Simulation summary

low-density amorphous InGaZnO4 (5.53 g/cm³), Zn atom (bonded to 4 O; 2.14 Å from the defect) at an O vacancy (charge +2; the missing O was bonded to 2 Ga and 2 Zn; nearest metals Zn at 2.1 Å, Ga at 2.3 Å, Ga at 2.4 Å, Zn at 2.4 Å and Ga at 2.9 Å) by HSE06 on r²SCAN geometries (remark: such values missed their lab check; a learned potential made the glass) => electric quadrupole interaction constant C_Q(⁶⁷Zn) -18.2 MHz